TiAg (Imma, #74) was studied in rev-vdW-DF2 (remark: doubtful: it includes the strain energy of another functional's geometry), where its energy per atom referenced to the R-3m atomic arrangement equals 11.39 meV atom⁻¹.
Within HSE06, Na2BrI (P4/mmm, #123) (ordered P2/m structure with 67% unlike-atom pairs) is found to have an energy per atom referenced to the R-3m atomic arrangement of 10.79 meV atom⁻¹.
Within PET-MAD-S 1.6 (machine-learned potential), Sb2AsTe (P2/m) (P2/m order with 67% unlike pairs) (remark: doubtful) is found to have an energy per atom referenced to the R-3m atomic arrangement of 64.57 meV atom⁻¹.
Within RPA@r2SCAN, ScZrP2 (P4/mmm, #123) is found to have an energy per atom referenced to the R-3m atomic arrangement of -1.620 meV atom⁻¹.